Calculated properties

| Compound | System | Theory | Remark | Minimum Ti–Cl bond length [Å] | Longest Ti–Cl bond length [Å] | Minimum Ti–O bond distance to the substrate [Å] | Ti-O bond length to surface (max) [Å] | Δz above the uppermost heavy atom of the adsorbate-free surface [Å] |
|---|---|---|---|---|---|---|---|---|
| amorphous Al$_2$O$_3$ surface at a coverage of 7.2 OH per nm² | Ti atom (bonded to 4 Cl, and to 2 O of the surface) of intact adsorbed TiCl4, coverage 0.90 per nm² | r2SCAN+rVV10 | one small patch, and a learned potential made the glass; the surface is metastable, as it has a lower form | 2.20 | 2.31 | 2.12 | 2.45 | 0.0 |